Computed values

Calculations on tetragonal Ag1 Cd2 Ga1 Te4 (I-42m, tetragonal) with LDA (remark: doubtful: it includes the strain energy of another functional's geometry) yield an enthalpy of formation of -0.26 eV per atom.